DFT results

When a (1 1 0) slab of B2 rhodium aluminide (4.2 Å thick film) is calculated with PBE, the average nearest-neighbor distance is 2.566 angstrom, the z_max − z_min of the slab's atomic positions is 2.117 angstrom and the minimum atomic pair distance r_min is 2.566 angstrom.
We ran PBEsol on a (1 1 1) slab of L12 Fe3Pt (8.5 Å thick film) and found that its average nearest-neighbor distance is 2.566 angstrom, its z_max − z_min of the slab's atomic positions is 6.367 angstrom and its minimum atomic pair distance r_min is 2.540 angstrom.
When a (11-20) slab of rhombohedral magnesium tin nitride (MgSnN2) (No. 160) (3.4 Å thick film) is calculated with PBEsol, the average nearest-neighbor distance is 1.954 angstrom, the z_max − z_min of the slab's atomic positions is 1.829 angstrom and the minimum atomic pair distance r_min is 1.942 angstrom.
When the (001) surface of Ga2Al2GeO8 (C2/m) (15.2 Å film) is calculated with PBEsol, the average nearest-neighbor distance is 1.827 angstrom, the z_max − z_min of the slab's atomic positions is 14.62 angstrom and the minimum atomic pair distance r_min is 1.743 angstrom.
We ran PBEsol on a (11-20) film of AlBN2 (about 7 Å thick (on the ordered crystal's own axes), with Ga for the outermost Al) and found that its average nearest-neighbor distance is 1.593 angstrom, its vertical distance between the top and bottom atoms is 6.007 angstrom and its nearest-neighbour distance from a substitution site to the rest of the slab is 1.841 angstrom.
When a two-dimensional crystal of rhombohedral SnBiSbTe4 (No. 160) (number of layers: 2) is calculated with rVV10, the average nearest-neighbor distance is 3.137 angstrom, the vertical distance between the top and bottom atoms is 25.44 angstrom and the mean layer spacing is 14.11 angstrom.
When a (0001) slab of layered hexagonal aluminum nitride (8.4 Å thick film) is calculated with PBE, the average nearest-neighbor distance is 1.914 angstrom, the z_max − z_min of the slab's atomic positions is 6.356 angstrom and the minimum atomic pair distance r_min is 1.912 angstrom.
We ran PBEsol on a (110) thin film of Li2GaPTe (about 10 Å thick, orientation given in the ordered crystal's axes, with silver in place of the outermost lithium) and found that its average nearest-neighbor distance is 2.522 angstrom, its vertical distance between the top and bottom atoms is 7.894 angstrom and its nearest-neighbour distance from a substitution site to the rest of the slab is 2.431 angstrom.
We ran PBE on a (001) film of Ag (about 10 Å thick, with Au for the outermost Ag) and found that its average nearest-neighbor distance is 2.917 angstrom, its vertical distance between the top and bottom atoms is 8.260 angstrom and its nearest-neighbour distance from a substitution site to the rest of the slab is 2.913 angstrom.
We ran PBEsol on the (11-20) surface of BiSb (R3m) (13.3 Å film) and found that its average nearest-neighbor distance is 2.983 angstrom, its z_max − z_min of the slab's atomic positions is 11.53 angstrom and its minimum atomic pair distance r_min is 2.975 angstrom.
We ran r2SCAN on a (1 0 0) slab of tetragonal Zr3Si (No. 86) (10.9 Å thick film) and found that its average nearest-neighbor distance is 2.750 angstrom, its z_max − z_min of the slab's atomic positions is 10.15 angstrom and its minimum atomic pair distance r_min is 2.659 angstrom.
When a (1 1 0) slab of CuAu-type NaBi (4.9 Å thick film) is calculated with PBE, the average nearest-neighbor distance is 3.228 angstrom, the z_max − z_min of the slab's atomic positions is 2.645 angstrom and the minimum atomic pair distance r_min is 3.114 angstrom.
When a two-dimensional crystal of orthorhombic PbSnO2 (No. 51) (layer count 1) is calculated with r²SCAN+rVV10, the average nearest-neighbor distance is 2.230 angstrom, the vertical distance between the top and bottom atoms is 2.566 angstrom, the a is 5.425 angstrom and the length of lattice vector b is 5.445 angstrom.
We ran PBE on the (010) surface of CoAl (C2/m) (5.8 Å film) and found that its average nearest-neighbor distance is 2.451 angstrom, its z_max − z_min of the slab's atomic positions is 4.157 angstrom and its minimum atomic pair distance r_min is 2.422 angstrom.
We ran r2SCAN on a (0001) slab of rhombohedral bismuth (No. 166) (3.9 Å thick film) and found that its average nearest-neighbor distance is 3.083 angstrom, its z_max − z_min of the slab's atomic positions is 1.629 angstrom and its minimum atomic pair distance r_min is 3.083 angstrom.
We ran PBEsol on a (1 0 0) slab of monoclinic Hf2TiN3 (No. 12) (19.9 Å thick film) and found that its average nearest-neighbor distance is 2.157 angstrom, its z_max − z_min of the slab's atomic positions is 17.79 angstrom and its minimum atomic pair distance r_min is 2.087 angstrom.